DFT results

r²SCAN run on Y₃SiH₄ (space group P4/mmm, tetragonal) (remark: the crystal is unstable) finished: energy required to liberate one H₂ molecule = 1.31 eV per molecule
r²SCAN run on RhMg₂H₅ (space group P4/nmm, tetragonal) finished: energy required to liberate one H₂ molecule = 0.66 eV per molecule, mass of H₂ liberated in step 1 per unit mass of starting material = 0.64 %
r2SCANh run on Mo₂Mg₃H₁₈ (space group P-3, trigonal) finished: energy required to liberate one H₂ molecule = 0.10 eV per molecule, mass of H₂ liberated in step 1 per unit mass of starting material = 4.27 %
r²SCAN run on OsCa₂H₆ (space group Fm-3m, cubic) finished: energy required to liberate one H₂ molecule = 2.12 eV per molecule, mass of H₂ liberated in step 1 per unit mass of starting material = 2.19 %
r²SCAN run on GaNaH₄ (space group P2₁/c, monoclinic) (remark: the crystal is unstable) finished: energy required to liberate one H₂ molecule = -0.79 eV per molecule
r²SCAN run on AlFeLiH₆ (space group R3, rhombohedral) finished: energy required to liberate one H₂ molecule = 0.26 eV per molecule, mass of H₂ liberated in step 1 per unit mass of starting material = 4.73 %
r2SCANh run on Y₃PrH₆ (space group R-3m, rhombohedral) (remark: the crystal is unstable) finished: energy required to liberate one H₂ molecule = 2.34 eV per molecule